{"compound": "PbGeO2", "space_group": "#8", "system": "under an applied pressure of 1 GPa", "method": "HSE06@PBE", "calculated E_g (direct) [eV]": 2.313}
{"compound": "HfSiC2", "space_group": "#186", "method": "SevenNet-0 (machine-learned potential)", "heat of formation [eV atom⁻¹]": -0.19}
{"compound": "CaFCl", "space_group": "P4/nmm", "system": "-1.5% biaxial strain in the (001) plane", "method": "r²SCAN+D3(BJ)", "remark": "doubtful", "direction-averaged hole mass m_h (harmonic mean) [m0]": 5.079}
{"compound": "SrBiO2I", "space_group": "#63", "system": "-0.5% uniaxial strain parallel to [100]", "method": "r2SCAN", "direction-averaged hole mass m_h (harmonic mean) [m0]": 1.616}
{"compound": "ordered PbZr0.5Ti0.5O3", "space_group": "#107", "system": "biaxial ε_∥ = +1%, (001) plane", "method": "PBEsol", "a-axis lattice constant [Å]": 5.717, "length of lattice vector c [Å]": 8.208, "calculated density [g cm⁻³]": 8.039, "average nearest-neighbor distance ⟨d_NN⟩ [Å]": 2.055, "minimum distance from Zr to its nearest neighbors [Å]": 1.939, "largest Zr–ligand distance in the first coordination shell [Å]": 2.296}
{"compound": "PdPtGaAl", "space_group": "P4mm", "method": "SevenNet-l3i5 (machine-learned potential)", "remark": "doubtful: it relaxed to a cell whose proportions differ from the given one's by over 8%", "bulk modulus [GPa]": 139}
{"compound": "Ni3Fe", "space_group": "#59", "method": "EAM (force field)", "energy difference ΔE with respect to the R-3m phase [meV/atom]": -27.17}
{"compound": "ordered Mg0.5Zn0.5O", "space_group": "#31", "system": "-2.4% uniaxial strain parallel to [001]", "method": "PBE", "remark": "without LO-TO splitting", "ω_max(Γ) [1/cm]": 604}